Simulation summary

CuAlSSe (I212121), +3% biaxial strain in the (010) plane | HSE06 hybrid DFT | distance from Cu to its farthest first-shell neighbor 2.477 Å
Cu2ZnGeSTe3 (Cm), -2.4% isotropic strain within the (001) plane | r2SCAN meta-GGA | distance from Cu to its farthest first-shell neighbor 2.564 Å | perpendicular strain ε⊥ along the (001) normal 2.782 %
intermetallic Hf5Zr3Pt2Cu2 (Cm), under an applied pressure of 1.5 GPa | r2SCAN meta-GGA | distance from Cu to its farthest first-shell neighbor 3.249 Å | volumetric strain -1.057 %
copper germanide Cu5Ge (C2/m), -2.4% isotropic strain within the (100) plane | r2SCAN meta-GGA | distance from Cu to its farthest first-shell neighbor 2.630 Å | perpendicular strain ε⊥ along the (100) normal 2.482 %
intermetallic RuCu3Al8 (C222), +3.6% isotropic strain within the (010) plane | r2SCAN meta-GGA | distance from Cu to its farthest first-shell neighbor 2.669 Å | perpendicular strain ε⊥ along the (010) normal -3.680 %
intermetallic AgCu2Al (Pm), -1.2% uniaxial deformation along [010] | r2SCAN meta-GGA | distance from Cu to its farthest first-shell neighbor 2.788 Å | average transverse strain 0.482 %
triclinic copper(II) tungstate, +2% uniaxial deformation along [001] | r2SCAN meta-GGA | distance from Cu to its farthest first-shell neighbor 2.005 Å | average transverse strain -0.388 %
intermetallic TaW3Cu2 (Cmmm), -1.5% uniaxial deformation along [010] | r2SCAN meta-GGA | distance from Cu to its farthest first-shell neighbor 3.281 Å | average transverse strain 0.471 %